Simulation summary

LAK run on La replacing Si in the W(110) / a-SiO₂ / W(110) stack with 1.8 O atoms per nm² in excess, 9.5 angstrom from the electrode's outer atomic plane at interface no. 1, inside non-crystalline SiO₂, bonding partners 4 O, 8.8×10¹³ per square centimetre (remark: one site in one model; unstable Bader basins) finished: defect-to-electrode electron transfer (Bader charge analysis) = -0.40, QTAIM atomic charge of La = 2.22 e
DFT (PBEsol) run on F at O's lattice site in an m-ZrO₂(010) stack between TiN(001) electrodes, distance to the outermost electrode plane 2.0 Å, interface 1, neighbours: 1 Ti, 2 Zr, sheet density 9.2×10¹³ cm⁻² (remark: one site in one model) finished: defect-to-electrode electron transfer (Bader charge analysis) = 0.29, QTAIM atomic charge of F = -0.78 e
LAK run on O vacancy in a stack of amorphous SiO₂ sandwiched between Ru(0001) electrodes, with an excess of 1.1 O per nm², distance to the outermost electrode plane 1.8 Å, interface 2, neighbours: 2 Ru, 1 Si, sheet density 10.5×10¹³ cm⁻² (remark: one site in one model) finished: defect-to-electrode electron transfer (Bader charge analysis) = 0.51
DFT (r2SCAN) run on interstitial oxygen in a stack of amorphous HfO₂ sandwiched between TiN(111) electrodes with 5.2 more O atoms per nm², 1.3 angstrom from the electrode's outer atomic plane at interface no. 1, 8.6×10¹³ per square centimetre (remark: one site in one model; the defect moves or rebonds away from this site) finished: defect-to-electrode electron transfer (Bader charge analysis) = -0.71, length of the shortest bond formed by the O atom, with Hf = 2.08 Å, QTAIM atomic charge of O = -1.38 e
DFT (PBEsol) run on W on Zr's site in a stack of orthorhombic Hf0.5Zr0.5O2 between W(001) electrodes with 6.0 more O per nm², at interface 1, 2.6 Å from the electrode's outer plane, bonded to 7 O, 7.5×10¹³ per cm² (remark: one site in one model) finished: defect-to-electrode electron transfer (Bader charge analysis) = 0.23, QTAIM atomic charge of W = 2.33 e
hybrid DFT (HSE06) run on N on O's site in a stack of amorphous Al2O3 between TaN(001) electrodes, 2.1 Å from the electrode's outer plane at interface 1, at a site bonded to 2 Al + 1 Ta, 8.0×10¹³ per cm² (remark: one site in one model) finished: defect-to-electrode electron transfer (Bader charge analysis) = -0.46, QTAIM atomic charge of N = -2.15 e
hybrid DFT (HSE06) run on O vacancy (V_O) in an MIM stack of amorphous Al₂O₃ with TiN(001) electrodes, 5.2 more O atoms/nm², distance to the outermost electrode plane 1.9 Å, interface 1, neighbours: 2 Al, 1 Ti, sheet density 8.6×10¹³ cm⁻² (remark: one site in one model) finished: defect-to-electrode electron transfer (Bader charge analysis) = 0.77
hybrid DFT (HSE06) run on O-vacancy defect in a sandwich of Ru(0001), amorphous HfO₂ and Ru(0001), 3.3 angstrom from the electrode's outer atomic plane at interface no. 1, inside non-crystalline HfO₂, bonding partners 3 Hf, 10.5×10¹³ per square centimetre (remark: one site in one model; run without spin) finished: defect-to-electrode electron transfer (Bader charge analysis) = 0.75